| Formula | System | Method | Remark | Lower bound on the orders of magnitude by which uptake is faster on Ru(0001) than on SiOCH at 150 °C | Lower bound on the orders of magnitude by which uptake is faster on Ru(0001) than on SiOCH at 250 °C | Lower bound on the orders of magnitude by which uptake is faster on Ru(0001) than on SiOCH at 350 °C | Upper limit of log10 of the uptake rate on Ru(0001) over that on SiOCH at 150 °C | Upper limit of log10 of the uptake rate on Ru(0001) over that on SiOCH at 250 °C | Upper limit of log10 of the uptake rate on Ru(0001) over that on SiOCH at 350 °C |
|---|---|---|---|---|---|---|---|---|---|
| bare Ru(0001) versus methylated amorphous SiO2 (a model of SiOCH), with 2.8 Si-CH3 and 1.4 OH per nm² | initial uptake of tricarbonyl(1,3-cyclohexadiene)ruthenium after the inhibitor bis(dimethylamino)dimethylsilane (100 Pa; a layer with a one-molecule gap in each cell wherever it stays, which leaves SiOCH with none), precursor at 10 Pa | transition-state theory on optB88-vdW//r2SCAN+rVV10 (no better than guessing on published processes) | r2SCAN+rVV10 missed its lab check on sticking probabilities; first steps on ideal surfaces, not a film's selectivity; one patch of a glass that a learned potential made; the limits are for a further step that takes 1 s or no time; the slab may have a lower form; this approach missed its lab check on selectivity; uptake on Ru(0001) may be too high | 11.7 | 10.7 | 10.0 | 13.3 | 12.6 | 11.4 |